DFT results

PBEsol ΔSCF on r2SCAN+rVV10 geometries run on fluorinated monoclinic HfO2(001), with 7.6 bridging F per nm², F atom (in C4F5; bonded to C, and to Hf of the surface) of reacted hexafluorobutadiene (split into C4F5 (on Hf and O) and F (on Hf)), coverage 0.95 per nm² (remark: not checked against measurements; one of several forms of this termination; the surface is metastable, as it has a lower form; other products may be lower) finished: core-level F 1s binding-energy shift relative to F bonded to C in gaseous C4F6, F-C 1.35 Å = -0.32 eV